DFT results

L12 Al3Sc(111) / 1 atomic plane of rock-salt TiN(001) / L12 Al3Sc(111) junction, listed from the bottom up, matched at 3:10:3 surface cells, strained by up to 2.3%, close-packed rows parallel, the two leads aligned by r²SCAN (remark: an idealized interface) => net Bader charge per unit area of the lower Al3Sc 1.5 e/nm², net Bader charge per unit area of the TiN -3.0 e/nm², Q_Bader/A of the upper Al3Sc 1.5 e/nm²